Computed values

Compound  Symmetry  System  Method  Remark  Result
PdNi2  P-3m1  -  MEAM (force field)  -  VRH shear modulus G 69.49 GPa; Hill-averaged Young's modulus 185.6 GPa; C11 314.3 GPa; C12 146.2 GPa; C13 117.2 GPa; C33 301.8 GPa
Rb₂LiRhH₆  P3̄m1  neutral rhodium monovacancy (VRh), 60-atom cell, from the pure elements  DFT (r2SCAN)  -  E_f 9.64 eV
Fe₃As  P6₃/mmc  -  DFT (r2SCAN)  -  magnetic moment per atom 2.05 μB per atom
Ta₅Nb₃C₂N₂  P3m1  neutral tantalum monovacancy (VTa) (site 3 of 5), 48-atom cell  DFT (r2SCAN)  -  DOS within ~0.4 eV of EF 0.385 states/eV per atom
CaMgS2  -  (001) film, about 8 Å thick (on the ordered crystal's own axes), with Cd for the outermost Mg  DFT (r2SCAN)  -  E_vac − E_VBM 5.33 eV
Zr₂PtNiGe₄  Pm  -  HSEsol  -  DOS within ~0.4 eV of EF 0.333 states/eV per atom
MnPd₃Al₄  P4/mmm  (1 1 0)-oriented surface, 6.3 Å film  DFT (PBEsol)  -  nearest-neighbor distance averaged over all atoms 2.569 Å; slab thickness d between the centres of the outermost atoms 4.493 Å; shortest interatomic distance 2.504 Å
NaScAg₂Cl₆  R3  mercury substituting for silver (HgAg) (site 2 of 2), 1 in 8  MS1  doubtful: it includes the strain energy of another functional's geometry  substitution energy E_sub 0.82 eV